DFT results

tetragonal Zr-In-Cd-Ga compound Zr₈In₄Cd₃Ga (I4/mmm, tetragonal) was studied in vdW-DF2 (remark: doubtful: it includes the strain energy of another functional's geometry), where its heat of formation equals -0.09 eV atom⁻¹.
tetragonal V-Ni-Al-Ga compound VNi₃AlGa (P4mm, tetragonal) was studied in PET-OMat-S (machine-learned potential), where its bulk modulus equals 171 GPa.
monoclinic C₁₂H₁₆CdN₂O₈ (C2/m, monoclinic) was studied in HSE06+D3(BJ), where its calculated bandgap energy equals 4.93 eV.
Within TM, cubic GeSiO₃ (Pm-3m, cubic) (lattice parameters set to GeTiO₃ values) is found to have a median energy of optical transitions of 5.173 eV.